Simulation summary

Compound  Functional  Remark  Cahill-Pohl minimum thermal conductivity at 300 K [W/(m K)]  Cahill-Pohl minimum thermal conductivity at high temperature [W/(m K)]  Longitudinal speed of sound [km/s]  Transverse speed of sound [km/s]
amorphous Si36.2Sr5.4O19.3N39.1  r²SCAN+rVV10  a learned potential made the glass  1.3  1.7  7.52  4.30